1. MgYNi2Ga2(11-20) slab in P-3m1, trigonal, 6.2 Å thick layer: r²SCAN theoretical band gap 0.00 eV
2. Sc3In2Ga2N7 in R3m, rhombohedral: r²SCAN theoretical widest gap near the Fermi level 2.088 eV, theoretical gap between filled and empty levels 2.088 eV
3. AuInSb in P3m1, trigonal, neutral indium vacancy, periodic cell with 27 atoms: HSE06 density of states within about 0.4 eV of the Fermi level 0.432 states/eV per atom
4. FeAl6 in Cmcm, As substituting for Al (site 3 of 3), 1 in 24: PET-OMat-S (machine-learned potential) substitution energy 0.90 eV
5. NbRhP in Pnma, orthorhombic: HSE06 volume 14.0 Å³ per atom
6. MnFe6Pt2Ni in P4mm: v2-sregTM density of states within about 0.4 eV of the Fermi level 0.845 states/eV per atom, spin polarisation near the Fermi level -25.77 %, largest spin moment on one atom 2.931 μB
7. orthorhombic CaZrO3 in Pnma, Ru substituting for Zr, 1 in 8: HSE06 lattice constant a 5.735 Å, lattice constant b 7.948 Å, lattice constant c 5.556 Å, mean distance from the doped site to its 6 nearest neighbours 2.011 Å, change in volume per atom -1.432 %
8. NiAu2Zn2(001) slab in C2/m, monoclinic, 10.6 Å thick layer: LDA work function 4.57 eV
9. ordered In0.625Ga0.375P0.75As0.25 in Pm, monoclinic, neutral gallium on the indium site (site 2 of 5), 32-atom cell, chemical potentials of the pure elements: r²SCAN formation energy -0.12 eV
10. Al2PBi in I-42d, tetragonal, carbon at the phosphorus position, 1/8 substitution: HSE06 theoretical widest gap near the Fermi level 1.201 eV, theoretical gap between filled and empty levels 0.000 eV
11. ordered In0.2Ga0.2Al0.6P(11-20) slab in R3m, rhombohedral, 5.9 Å thick layer: PET-OMat-S (machine-learned potential) surface energy 0.80 J/m²
12. Hf2Nb7C6 in P1, triclinic: PET-OMAD-S (machine-learned potential) volume 13.1 Å³ per atom
13. VPt14Zn in P4/mmm, neutral O interstitial, 32-atom cell, from the pure elements: r2SCAN+D3(BJ)-ATM formation energy 2.10 eV
14. MgAg6Al in P4/mmm, tetragonal, cadmium at the aluminum position, 1/4 substitution: r²SCAN lattice constant a 5.792 Å, lattice constant c 4.104 Å, mean distance from the doped site to its 12 nearest neighbours 2.932 Å, change in volume per atom 0.985 %
15. Co2Pd in P-62m, (10-10) surface, 15.5 Å film: MEAM (force field) surface energy 2.08 J/m²
16. Ca3SbBr3 in Pm-3m, neutral Br vacancy, 28-atom cell: r²SCAN net spin moment of the cell 1 μB, largest spin moment on one atom 0.048 μB
17. LaY2AlC in P4/mmm, tetragonal, neutral aluminum on the lanthanum site, 40-atom cell, chemical potentials of the pure elements: TM (remark: doubtful: it includes the strain energy of another functional's geometry) formation energy 1.46 eV
18. LaPdCuZn in R3m, rhombohedral, neutral copper on the palladium site, 32-atom cell, chemical potentials of the pure elements: r²SCAN formation energy 1.14 eV
19. Ca2Pd6Ga in C2/m, monoclinic: HSE06 formation energy -0.78 eV per atom
20. RbLaTl2Br6 in R3, rhombohedral, cesium at the rubidium position, 1/4 substitution: PET-OMat-S (machine-learned potential) substitution energy -0.09 eV
21. La2Pd2Sn(100) slab in P4/mbm, tetragonal, 15.6 Å thick layer: HSE06 theoretical band gap 0.00 eV
22. Cr5Al(110) slab in P4/mmm, tetragonal, 6.1 Å thick layer: r²SCAN (remark: doubtful) net magnetic moment 0.65 μB per atom
23. ordered SrAg2Te1.5S0.5 in Amm2, orthorhombic: LDA mean electron effective mass 0.09 electron masses
24. Co2S25 in P1, triclinic, distant pair: rVV10 net spin moment of the cell 2 μB, largest spin moment on one atom 1.475 μB
25. awaruite (Ni3Fe), rhodium at the iron position, 1/8 substitution: r2SCAN+rVV10 substitution energy 0.86 eV
26. HfPt7 in I4/mmm, tetragonal: r²SCAN density of states within about 0.2 eV of the Fermi level 0.844 states/eV per atom
27. Si3CO8 in C2, monoclinic: SevenNet-0 (machine-learned potential) volume 14.5 Å³ per atom
28. SrLaAsS in R3m, neutral La-on-Sr antisite, 28-atom cell, from the pure elements: PBEsol formation energy -0.51 eV
29. V6RhCu in Pm-3, cubic, neutral oxygen at an interstitial site, 32-atom cell, chemical potentials of the pure elements: r2SCAN+D3(BJ) (remark: doubtful: it includes the strain energy of another functional's geometry) formation energy -1.79 eV
30. ordered PbSn3Se2.5S1.5 in Cm, monoclinic: LDA (remark: doubtful: it includes the strain energy of another functional's geometry) formation energy -0.46 eV per atom
31. IrBiSb in P21/c, monoclinic: PBEsol formation energy -0.21 eV per atom
32. MgHf2Ir3 in P4/mmm, tetragonal: MS0 (remark: doubtful) density of states within about 0.2 eV of the Fermi level 0.419 states/eV per atom